DFT results

formula	symmetry	case	functional	electron effective mass [m₀]
CdMg2O3	Cmc2_1, orthorhombic	-	SCAN+rVV10	0.32
ordered In0.5Ga0.5S	P6_3mc, hexagonal	2D form, 1-layer-thick film	vdW-DF-cx	0.21